{"formula": "amorphous SiO2 with 4.1 OH/nm²", "case": "bis(cyclopentadienyl)dimethylhafnium adsorbed on a full inhibitor layer of (dimethylamino)trimethylsilane (bound by SiMe3(NMe2) + H* → SiC3H9* + C2H7N; 2.8 per nm²), 1.45 nm² cell, gas at 10 Pa", "xc": "transition-state theory on HSE06-D3(BJ)//r2SCAN+rVV10", "remark": "not checked against measurements; one patch of a glass that a learned potential made; the slab has a lower form; with estimated vibrations", "log10 of the equilibrium fractional coverage by the intact molecule, ignoring reactions (250 °C)": -8.6}
{"formula": "elementary step cyclo[CH(SiH3)CHCHCHCH]* → cyclo[CH(SiH2)CHCHCHCH]* + H* on the Co/Si-terminated CoSi(100) surface", "xc": "r2SCAN+rVV10//rev-vdW-DF2", "remark": "the same calculation in rev-vdW-DF2 missed its lab check; the barrier may be too low, as DFT didn't follow the whole path; it probably has a faster way to split; the slab's lower magnetic state isn't used", "activation barrier from the adsorbed reactant [eV]": 0.18, "energy of the transition state relative to the gas-phase reactant [eV]": -2.24}
{"formula": "amorphous Si3N4 with 4.3 NH2 and 4.3 NH per nm²", "case": "butanoic acid adsorbed, 1.16 nm² cell, gas at 10 Pa", "xc": "transition-state theory on r2SCAN+rVV10", "remark": "not checked against measurements; one patch of a glass that a learned potential made; the slab has a lower form", "log10 of the equilibrium fractional coverage by the intact molecule, ignoring reactions (250 °C)": -3.6}
{"formula": "reaction EtCpH* → (EtCp)* + H* on Si-terminated IrSi(011) (axes b < a < c)", "case": "EtCpH: 1-ethylcyclopentadiene", "xc": "rev-vdW-DF2", "remark": "not checked against measurements", "reaction energy (each species adsorbed separately) [eV]": 0.31}
{"formula": "NH3 on Br-precovered Mo(110) (6.2 Br/nm²)", "case": "1.12 nm² cell", "xc": "rev-vdW-DF2", "shortest bond from adsorbate N to surface Mo [Å]": 2.30, "longest N-H bond length within the adsorbate [Å]": 1.03}
{"formula": "AlH(CH3)F* dissociation to AlHF* + CH3* on RuAl(100)-Al", "xc": "optB88-vdW//rev-vdW-DF2", "remark": "this method puts whole depositions too far uphill", "reaction energy (each species adsorbed separately) [eV]": 0.60}
{"formula": "Ti-substituted wurtzite ZnO (cation-site fraction 4.17%) with compensating cation vacancies (cation-site fraction 4.17%)", "case": "stress-free, one quasi-random Zn44Ti2O48 cell", "xc": "r2SCAN+rVV10", "density [g/cm³]": 5.520, "effective polar phonon frequency (perpendicular to c) [cm-1]": 399, "effective polar phonon frequency (along c) [cm-1]": 357}
{"formula": "Au", "sg": "Fm-3m", "case": "free-standing 1.43 nm thick (111) film, 6 atomic layers, 300 K, current along [10-1]", "xc": "r²SCAN", "remark": "not checked against measurements", "ballistic conductance per width (Fermi level shifted by -0.2 eV) [G₀/nm]": 16.5, "ballistic conductance per width (Fermi level shifted by -0.1 eV) [G₀/nm]": 16.8, "ballistic conductance per width (Fermi level shifted by +0.1 eV) [G₀/nm]": 16.9, "ballistic conductance per width (Fermi level shifted by +0.2 eV) [G₀/nm]": 17.1}
{"formula": "Si–Ta pair (neutral atoms, isolated)", "case": "lowest electronic state found, relative to the separate atoms", "xc": "scalar-relativistic Hartree-Fock", "remark": "not checked against measurements; lacks spin-orbit coupling, which matters here", "interaction energy (0.9 Å apart) [eV]": 190.1, "interaction energy (1 Å apart) [eV]": 122.2, "interaction energy (1.1 Å apart) [eV]": 78.31, "interaction energy (1.2 Å apart) [eV]": 50.72, "interaction energy (1.3 Å apart) [eV]": 33.42, "interaction energy (1.4 Å apart) [eV]": 22.04}
{"formula": "TiAl3 intermetallic", "sg": "#139", "case": "substitutional Pt impurity at the Ti site, rich limits set by the pure elements or spontaneous vacancies, ignoring other compounds", "xc": "r²SCAN", "remark": "not checked against measurements", "solution energy (Ti-rich, Pt from bulk Pt) [eV]": 0.20, "solution energy (Al-rich, Pt from bulk Pt) [eV]": -1.54}
{"formula": "second transition state in the aqueous cleavage of the Si-O bond of Si(OH)F2-OSiH3 (a cluster model of SiO2) by two HF", "case": "3 further explicit waters, etchant at 1 mol/L, its parts already together, associative path; at this point: 2 H transfers", "xc": "B3LYP-D4/C-PCM", "Si-O distance (bond to the leaving group) [Å]": 1.804, "magnitude of the imaginary frequency [cm-1]": 489}
{"formula": "bare tungsten(110)", "case": "full inhibitor layer of trimethoxy(phenyl)silane (bound by SiPh(OMe)3 → SiC9H13O3* + ½ H2), 1.48 nm² cell, 1.3 molecules per nm²", "xc": "r2SCAN+rVV10", "remark": "a molecule has in effect broken", "diameter of the widest opening once the most weakly held molecule is removed [Å]": 5.4, "fraction of the surface covered by the molecules' van der Waals spheres": 0.80, "diameter of the widest opening [Å]": 3.0, "mean height of the molecules' top atoms above the surface [Å]": 6.0}
{"formula": "amorphous GeO2", "case": "reaction Ge-O + H2O → Ge-OH + H-O of one molecule with one Ge-O bond, at one 1.75 Å bond picked as typical, with the attacked Ge bonded to 4 O, and the leaving O to 2 Ge at an angle of 132° to the bond", "xc": "r2SCAN on r2SCAN+rVV10 geometries", "remark": "barely checked against measurements; a learned potential made the glass; probably about 0.2 eV too low, to judge by coupled cluster on molecules; the attacked bond doesn't fully break", "transition-state energy (relative to the free gas and the empty glass) [eV]": 0.85}
{"formula": "InGaZnO4 in the amorphous phase", "case": "Zn atom (bonded to 5 O; to 4 O without the defect; 3.44 Å from the defect) at interstitial H (charge +1; as a hydroxyl; nearest metals Ga at 2.4 Å, Zn at 2.6 Å, Ga at 2.6 Å, Ga at 3.1 Å and Zn at 3.1 Å)", "xc": "r²SCAN", "remark": "not checked against measurements; a learned potential made the glass; without the cell's charged background, about 0.2 eV higher per unit of positive charge; with the core hole its sign may differ", "initial-state Zn 1s binding-energy shift (relative to its element's mean in the defect-free film) [eV]": 0.25, "initial-state Zn 1s binding-energy shift (relative to the same atom without the defect) [eV]": -0.19}
{"formula": "amorphous In-Ga oxide (In:Ga = 2:1)", "case": "O atom (bonded to 4 In; to 5 In without the defect; 2.90 Å from the defect) at interstitial H (charge +1; as a hydroxyl; nearest metals In at 2.6 Å, In at 2.6 Å, In at 2.9 Å, In at 3.2 Å and Ga at 3.4 Å)", "xc": "r²SCAN", "remark": "not checked against measurements; a learned potential made the glass; without the cell's charged background, about 0.2 eV higher per unit of positive charge; with the core hole its sign may differ", "initial-state O 1s binding-energy shift (relative to its element's mean in the defect-free film) [eV]": -0.31, "initial-state O 1s binding-energy shift (relative to the same atom without the defect) [eV]": -0.29}
{"formula": "the reaction Ta(CH3O)3(NH3)* → Ta(CH3O)3(NH2)* + H* on N-terminated ε-TaN(10-11)", "xc": "rev-vdW-DF2", "remark": "this method missed its lab check", "activation barrier from the adsorbed reactant [eV]": 0.44}
{"formula": "MgZn2-type Na2Ba", "case": "r2SCAN structure", "xc": "GGA-PBEsol", "remark": "a lower, magnetic state may exist", "product ρλ of resistivity and mean free path (constant mean free path, along a) [×10⁻¹⁶ Ω m²]": 37.5, "product ρλ of resistivity and mean free path (constant mean free path, along c) [×10⁻¹⁶ Ω m²]": 46.6, "product ρλ of resistivity and mean free path (constant mean free path, from the conductivity's mean over directions) [×10⁻¹⁶ Ω m²]": 40.1}
{"formula": "orthorhombic Pca2_1 HfO2 doped with Si on 3.12% of the cation sites, with uncompensated vacancies on 3.12% of the O sites", "case": "stress-free, one quasi-random Hf31SiO62 cell, uniform polarization reversal with oxygen crossing the cation planes, through Pbcm", "xc": "r2SCAN+rVV10", "remark": "this method missed its lab check; real films switch at far lower fields", "intrinsic coercive field from the path's steepest slope (forward) [MV/cm]": 17.8, "intrinsic coercive field from the path's steepest slope (backward) [MV/cm]": 18.1}
{"formula": "gas-phase dissociative ionization e⁻ + BMe3(OH2) → BMe3⁺ + H2O + 2 e⁻", "xc": "ωB97M-V//ωB97X-D3(BJ)", "remark": "not checked against measurements", "thermochemical threshold energy at 0 K [eV]": 9.84}
{"formula": "Cu3Pt intermetallic", "sg": "#221", "case": "superlattice extrinsic stacking fault (SESF) on (111), with a shift of 1/3[-1-12] on each of two neighbouring planes", "xc": "PBEsol on r2SCAN geometries", "remark": "the same calculation in r2SCAN missed its lab check", "fault energy [mJ/m²]": 90.8}
{"formula": "amorphous In-Ga-Zn-O (In:Ga:Zn = 1:3:2)", "case": "metal with a share of the trapped electrons at an O vacancy holding one H (charge -1; with two electrons trapped on metals)", "xc": "LAK ΔSCF on r2SCAN geometries", "remark": "not checked against measurements; a learned potential made the glass; without the cell's charged background, about 0.2 eV higher per unit of positive charge; some sites may ionize in a larger cell; some sites include a lasting rearrangement of the glass; most sites are probably less stable than at charge +1", "core-level In 3d binding-energy shift (relative to its element's mean in the defect-free film, mean over 10 sites where that is In) [eV]": -0.45, "core-level In 3d binding-energy shift (relative to its element's mean in the defect-free film, lowest of 10 sites where that is In) [eV]": -0.95, "core-level In 3d binding-energy shift (relative to its element's mean in the defect-free film, highest of 10 sites where that is In) [eV]": -0.16, "core-level In 3d binding-energy shift (relative to its element's mean in the defect-free film, mean over the 3 sites where it's bonded to 3 O) [eV]": -0.47, "core-level In 3d binding-energy shift (relative to its element's mean in the defect-free film, mean over the 7 sites where it's bonded to 4 O) [eV]": -0.45}
{"formula": "gaseous Ru(OH)⁺", "case": "cation of: hydroxoruthenium", "xc": "ωB97M-V//ωB97X-D3(BJ)", "ground-state spin multiplicity": 5}
{"formula": "elementary step TiCl3* → TiCl2* + Cl* on the Si termination of C54-TiSi2(111) at 13.2 nm⁻² Si precoverage", "case": "1.36 nm² cell", "xc": "harmonic transition-state theory on optB88-vdW//rev-vdW-DF2", "remark": "the same calculation in rev-vdW-DF2 missed its lab check on clean surfaces' barriers; the surface itself rearranges; an adsorbed state may be short-lived; the search may have missed a lower arrangement of the layer", "log10 of the backward rate constant in s⁻¹ (300 °C, per site at unit coverages)": 5.0}
{"formula": "dissociative electron capture by gaseous Ni(CO)4 to form the Ni(CO)3⁻ anion and neutral CO", "xc": "PBE0-D3(BJ)//ωB97X-D3(BJ)", "remark": "not checked against measurements; the double hybrid and the other functionals disagree", "thermochemical threshold energy at 0 K [eV]": -0.07}